PBEsol run on Li2SiGeTa2O10 [C2, #5] finished: energy of mixing from LiGeTaO5 and LiSiTaO5 in the C2/c structure = 2.732 meV/atom